{"formula": "As dangling bond (backed by one As, one Ga and one In) with added Cl near the interface of Al₂O₃ on As-terminated In₀.₅Ga₀.₅As(001)", "case": "1.3 Å from interface 2 on the In₀.₅Ga₀.₅As side, bottom As-terminated In₀.₅Ga₀.₅As(001) surface in contact with Al₂O₃", "xc": "HISS", "remark": "one site in one model; a lower structure may be missing; the passivant doesn't stay bonded at the defect; the defect moves or rebonds away from this site; the same calculation in HSE06 missed its lab check", "Fermi level position above the In₀.₅Ga₀.₅As VBM where the stable charge state changes between -1 and -2 [eV]": 0.66}